Computed values

compound, system, functional, remark, nearest-neighbor distance from the molecule's Mo to surface Ru [Å], height of the precursor Mo atom above the topmost heavy atom of the undisturbed layer [Å], Bader charge of the adsorbate [e]
pristine Ru(10-10), "MoCl5 adsorbed on a full inhibitor layer of (dimethylamino)trimethylsilane (bound by SiMe3(NMe2) → SiC5H14N* + ½ H2; 2.2 per nm²), 0.92 nm² cell", r²SCAN+rVV10, r2SCAN+rVV10's magnetism here may be an artefact, 2.64, -3.9, -1.29